Computed values

| Formula | Symmetry | Case | Method | Surface energy γ [J m⁻²] |
|---|---|---|---|---|
| Na2CoSnO4 (010) | C2/m, No. 12 | 4.7-Å-thick slab | CHGNet 0.3.0 (machine-learned potential) | 0.75 |